Computed values

1. ordered GeSe0.75Te0.25 (Pm): rev-vdW-DF2 volume per atom 24.7 Å³/atom